DFT results

| Formula | Symmetry | System | Theory | Remark | Result |
|---|---|---|---|---|---|
| LiIn | No. 166 | - | r2SCAN meta-GGA | - | DOS near EF (about ±0.2 eV) 0.448 states/eV per atom; structural energy difference relative to the Fd-3m form 145.5 meV per atom |
| AuGaSeTe | No. 160 | biaxially strained by -0.5% in the (0001) plane | vdW-DF-cx | - | DOS near EF (about ±0.2 eV) 0.191 states/eV per atom; mean Fermi speed 4.125 10⁵ m/s |
| Nb2S3Se | No. 156 | P = 1.5 GPa | r²SCAN+D3(BJ) | - | DOS near EF (about ±0.2 eV) 0.857 states/eV per atom |
| MgCu2-type SrAl2 | No. 227 | - | r²SCAN+SOC | - | DOS near EF (about ±0.2 eV) 0.454 states/eV per atom |
| Ga | No. 64 | - | GGA-PBEsol | - | DOS near EF (about ±0.2 eV) 0.219 states/eV per atom; mean Fermi speed 7.952 10⁵ m/s |
| W2IrPt | No. 25 | - | DFT-LDA | - | DOS near EF (about ±0.2 eV) 0.487 states/eV per atom; mean Fermi speed 5.300 10⁵ m/s |
| CrTiHfN3 | No. 44 | - | rSCAN | - | DOS near EF (about ±0.2 eV) 0.301 states/eV per atom; spin polarisation near the Fermi level -22.57 %; largest atomic spin magnetic moment 2.697 Bohr magnetons |
| InBi3Te3 | No. 160 | +3% biaxial strain in (0001), no Poisson relaxation | PBE+D3(BJ) | doubtful: the average over energy may be far from the value at the Fermi level itself, and can even change the other way | DOS near EF (about ±0.2 eV) 0.462 states/eV per atom |
| MgCuAl2 | Cmcm | +2.25% shear strain between [100] and [010] | DFT-LDA | - | DOS near EF (about ±0.2 eV) 0.275 states/eV per atom |
| beta-FeB | No. 62 | - | r2SCAN meta-GGA | - | DOS near EF (about ±0.2 eV) 0.777 states/eV per atom |
| AgAl | Fd-3m | - | revPBE | - | DOS near EF (about ±0.2 eV) 0.444 states/eV per atom; mean Fermi speed 9.232 10⁵ m/s |
| AgCd2AlO4 | No. 10 | cell parameters taken from AgCd2FeO4 | GGA-PBE | doubtful | DOS near EF (about ±0.2 eV) 0.051 states/eV per atom |